At the r2SCAN on HSE06 geometries level, Cl<sub>O</sub>–N<sub>O</sub> in baddeleyite (zirconium dioxide) (charge +3, spin 1/2, on the O site with 3 Zr at a mean 2.09 Å and the O site with 3 Zr at a mean 2.09 Å, about C1 symmetry, nucleus: O with 3 Zr at 2.09 to 2.19 Å, 2.68 Å from the atom with the most spin) (remark: in a test radical the isotropic part was over 25% off the all-electron value) shows an isotropic ¹⁷O hyperfine coupling a of -4.13 MHz and an axial ¹⁷O hyperfine coupling b (A∥ = a + 2b) of -4.02 MHz.
At the DD-PBE0 on HSE06 geometries level, the Ir<sub>Zn</sub> defect in wurtzite zinc(II) oxide [P6<sub>3</sub>mc, hexagonal] (charge 0, spin 3/2, about C3v symmetry, nucleus: O with 3 Zn at 1.96 to 1.97 Å and 1 Ir at 2.15 Å, 2.15 Å from the atom with the most spin, mean of 3 alike) shows an isotropic ¹⁷O hyperfine coupling a of -21.8 MHz, an axial ¹⁷O hyperfine coupling b (A∥ = a + 2b) of -3.69 MHz, a quadrupole coupling eQVzz/h of ¹⁷O of -1.38 MHz and a net spin on the atom (in its Voronoi cell) of 0.149 electrons.
According to PBEsol on HSE06 geometries, Li on Mg's site next to interstitial H in MgO [Fm-3m] (charge -1, spin 1/2, about C3v symmetry, nucleus: O with 6 Mg at 2.07 to 2.14 Å and 1 H at 2.28 Å, 2.28 Å from the atom with the most spin) (remark: this charge is never the stable one) has an isotropic ¹⁷O hyperfine coupling a of -29.8 MHz, an axial ¹⁷O hyperfine coupling b (A∥ = a + 2b) of -6.04 MHz, a quadrupole coupling eQVzz/h of ¹⁷O of 0.07 MHz and a net spin on the atom (in its Voronoi cell) of 0.037 electrons.
At the DD-PBE0 on HSE06 geometries level, La<sub>Zr</sub>–N<sub>O</sub> in ordered Hf<sub>0.5</sub>Zr<sub>0.5</sub>O<sub>2</sub> [Pc, monoclinic] (polar orthorhombic phase, Hf and Zr in alternate (001) planes, charge +1, spin 1/2, on the O site with 2 Hf and 2 Zr at a mean 2.19 Å, about C1 symmetry, nucleus: O with 2 Zr at 2.01 to 2.24 Å and 1 Hf at 2.10 Å, 2.63 Å from the atom with the most spin) shows an isotropic ¹⁷O hyperfine coupling a of -5.66 MHz, an axial ¹⁷O hyperfine coupling b (A∥ = a + 2b) of -4.39 MHz, a quadrupole coupling eQVzz/h of ¹⁷O of 1.69 MHz and a net spin on the atom (in its Voronoi cell) of 0.026 electrons.
According to HSE06, a vacancy of O next to a vacancy of O in beta-Ga2O3 [C2/m] (charge +1, spin 1/2, on the O site with 3 Ga at a mean 1.91 Å and the O site with 3 Ga at a mean 1.87 Å, about C1 symmetry, nucleus: O with 4 Ga at 1.91 to 2.08 Å, 4.23 Å from the atom with the most spin) (remark: this charge is never the stable one) has an isotropic ¹⁷O hyperfine coupling a of -37.6 MHz, an axial ¹⁷O hyperfine coupling b (A∥ = a + 2b) of -3.66 MHz, a quadrupole coupling eQVzz/h of ¹⁷O of -2.64 MHz, a field-gradient asymmetry η of 0.69, a net spin on the atom (in its Voronoi cell) of 0.028 electrons and a net s spin on the atom (in its PAW sphere) of 0.004 electrons.
According to PBEsol on HSE06 geometries, the Cr<sub>Ti</sub> defect in tetragonal STO [I4/mcm, tetragonal] (charge 0, spin 1, about C1 symmetry, nucleus: O with 1 Cr at 1.81 Å, 1 Ti at 2.12 Å and 2 Sr at 2.63 to 2.67 Å, 1.81 Å from the atom with the most spin) (remark: some of the distortion may be the host's own) has an isotropic ¹⁷O hyperfine coupling a of 1.83 MHz, an axial ¹⁷O hyperfine coupling b (A∥ = a + 2b) of -6.54 MHz and a net spin on the atom (in its Voronoi cell) of 0.017 electrons.
According to DD-PBE0 on HSE06 geometries, O<sub>i</sub>–O<sub>i</sub> in ferroelectric orthorhombic hafnia (charge -1, spin 1/2, about C1 symmetry, nucleus: O with 1 O at 2.01 Å and 3 Hf at 2.05 to 2.29 Å, part of the defect, 2.01 Å from the atom with the most spin) (remark: this charge is never the stable one; the electron may be partly the host's own) has an isotropic ¹⁷O hyperfine coupling a of -83.2 MHz, an axial ¹⁷O hyperfine coupling b (A∥ = a + 2b) of -61.2 MHz, a quadrupole coupling eQVzz/h of ¹⁷O of -6.04 MHz and a net spin on the atom (in its Voronoi cell) of 0.368 electrons.
At the HSE06 level, Hf<sub>Al</sub>–H<sub>i</sub> in θ-aluminum oxide (charge -1, spin 1/2, on the Al site with 6 O at a mean 1.93 Å, about Cs symmetry, nucleus: O with 2 Al at 1.75 Å and 1 Hf at 2.16 Å, 2.16 Å from the atom with the most spin) shows an isotropic ¹⁷O hyperfine coupling a of -23.6 MHz, an axial ¹⁷O hyperfine coupling b (A∥ = a + 2b) of -2.50 MHz, a quadrupole coupling eQVzz/h of ¹⁷O of 3.54 MHz, a field-gradient asymmetry η of 0.11, a net spin on the atom (in its Voronoi cell) of 0.026 electrons and a net s spin on the atom (in its PAW sphere) of 0.002 electrons.
At the HSE06 level, Al<sub>In</sub>–N<sub>O</sub> in bixbyite indium(III) oxide [Ia-3, cubic] (charge 0, spin 1/2, on the In site with 6 O at a mean 2.18 Å, about C1 symmetry, nucleus: O with 4 In at 2.16 to 2.21 Å, 2.86 Å from the atom with the most spin) shows an isotropic ¹⁷O hyperfine coupling a of -9.87 MHz, an axial ¹⁷O hyperfine coupling b (A∥ = a + 2b) of -5.77 MHz, a quadrupole coupling eQVzz/h of ¹⁷O of 1.04 MHz, a field-gradient asymmetry η of 0.20, a net spin on the atom (in its Voronoi cell) of 0.032 electrons and a net s spin on the atom (in its PAW sphere) of 0.001 electrons.
According to r2SCAN on HSE06 geometries, Ge<sub>Si</sub>–S<sub>O</sub> in low quartz (silicon dioxide) (charge -1, spin 1/2, about C1 symmetry, nucleus: O with 1 Si at 1.59 Å and 1 Ge at 1.81 Å, 1.81 Å from the atom with the most spin) (remark: a lower, rearranged state exists; in a test radical the isotropic part was over 25% off the all-electron value) has an isotropic ¹⁷O hyperfine coupling a of -37.3 MHz and an axial ¹⁷O hyperfine coupling b (A∥ = a + 2b) of -4.88 MHz.
At the DD-PBE0 on HSE06 geometries level, Bi on Y's site in cubic Y2O3 [Ia-3] (charge +1, spin 1/2, on the Y site with 6 O at a mean 2.28 Å, about S6 symmetry, nucleus: O with 4 Y at 2.24 to 2.33 Å, 4.7 Å from the atom with the most spin, mean of 6 alike) (remark: this charge is never the stable one) shows an isotropic ¹⁷O hyperfine coupling a of -1.26 MHz, an axial ¹⁷O hyperfine coupling b (A∥ = a + 2b) of -0.77 MHz, a quadrupole coupling eQVzz/h of ¹⁷O of -0.81 MHz and a net spin on the atom (in its Voronoi cell) of 0.004 electrons.
According to PBEsol on HSE06 geometries, Hf<sub>La</sub>–O<sub>i</sub> in A-type lanthana (charge +2, spin 1/2, about C1 symmetry, nucleus: O with 1 O at 1.44 Å, 1 Hf at 2.27 Å and 3 La at 2.46 to 3.14 Å, part of the defect, 4.08 Å from the atom with the most spin) has an isotropic ¹⁷O hyperfine coupling a of -0.91 MHz, an axial ¹⁷O hyperfine coupling b (A∥ = a + 2b) of -3.27 MHz, a quadrupole coupling eQVzz/h of ¹⁷O of -16.5 MHz and a net spin on the atom (in its Voronoi cell) of 0.018 electrons.
At the r2SCAN on HSE06 geometries level, the V<sub>Zr</sub> defect in zircon (ZrSiO<sub>4</sub>) (charge -1, spin 1/2, about C1 symmetry, nucleus: O with 1 Si at 1.70 Å and 1 Zr at 2.38 Å, with the most spin) (remark: this charge is never the stable one; the state is in doubt; in a test radical the isotropic part was over 25% off the all-electron value) shows an isotropic ¹⁷O hyperfine coupling a of -87.9 MHz and an axial ¹⁷O hyperfine coupling b (A∥ = a + 2b) of -120 MHz.
At the PBEsol on HSE06 geometries level, the Mg<sub>Ge</sub> defect in α-quartz germania [P3<sub>1</sub>21, trigonal] (charge +2, spin 2, about C1 symmetry, nucleus: O with 2 Ge at 1.72 to 1.75 Å, 4.94 Å from the atom with the most spin) (remark: a lower, rearranged state exists; the ground state is unsure; another electronic state than HSE06's) shows an isotropic ¹⁷O hyperfine coupling a of 0.24 MHz, an axial ¹⁷O hyperfine coupling b (A∥ = a + 2b) of -4.02 MHz, a quadrupole coupling eQVzz/h of ¹⁷O of -7.42 MHz and a net spin on the atom (in its Voronoi cell) of 0.102 electrons.
According to PBEsol on HSE06 geometries, the Au<sub>Sn</sub> defect in rutile stannic oxide [P4<sub>2</sub>/mnm, tetragonal] (charge -1, spin 1, about D2h symmetry, nucleus: O with 2 Sn at 2.02 Å and 1 Au at 2.16 Å, 2.16 Å from the atom with the most spin, mean of 4 alike) (remark: the ground state is unsure) has an isotropic ¹⁷O hyperfine coupling a of -41.5 MHz, an axial ¹⁷O hyperfine coupling b (A∥ = a + 2b) of -12.2 MHz, a quadrupole coupling eQVzz/h of ¹⁷O of 7.56 MHz and a net spin on the atom (in its Voronoi cell) of 0.155 electrons.
At the HSE06 level, the Co<sub>Ti</sub> defect in anatase titania (charge 0, spin 1/2, about C2v symmetry, nucleus: O with 1 Co at 1.88 Å and 2 Ti at 1.94 to 2.00 Å, 1.88 Å from the atom with the most spin, mean of 2 alike) (remark: a lower, rearranged state exists) shows an isotropic ¹⁷O hyperfine coupling a of -6.81 MHz, an axial ¹⁷O hyperfine coupling b (A∥ = a + 2b) of -6.50 MHz, a quadrupole coupling eQVzz/h of ¹⁷O of -5.99 MHz, a field-gradient asymmetry η of 0.38, a net spin on the atom (in its Voronoi cell) of 0.009 electrons and a net s spin on the atom (in its PAW sphere) of 0.001 electrons.